The (S_O + F_i) complex in monoclinic hafnia in #14 (charge 0, spin 1/2, on the O site with 3 Hf at a mean 2.08 Å, about C1 symmetry, nucleus: Hf with 6 O at 2.12 to 2.31 Å, 1 F at 2.24 Å and 1 S at 2.45 Å, 2.45 Å from the atom with the most spin) was studied in DD-PBE0 on HSE06 geometries (remark: this charge is never the stable one), where its net spin on the atom (in its Voronoi cell) equals 0.015 electrons.
The (Ti_Si + F_i) complex in 4H-silicon carbide in #186 (4H polytype, charge 0, spin 1/2, on the quasi-cubic site of Si, about Cs symmetry, nucleus: Si with 4 C at 1.83 to 1.91 Å, 3.23 Å from the atom with the most spin, mean of 2 alike) was studied in PBEsol on HSE06 geometries (remark: this charge is never the stable one), where its net spin on the atom (in its Voronoi cell) equals 0.008 electrons.
Within DD-PBE0 on HSE06 geometries, the (La_Zr + Sc_Hf) complex in ordered Hf0.5Zr0.5O2 in #7 (polar orthorhombic phase, Hf and Zr in alternate (001) planes, charge -1, spin 1/2, about C1 symmetry, nucleus: Sc with 7 O at 2.03 to 2.40 Å, part of the defect, 2.09 Å from the atom with the most spin) (remark: this charge is never the stable one) is found to have a net spin on the atom (in its Voronoi cell) of -0.010 electrons.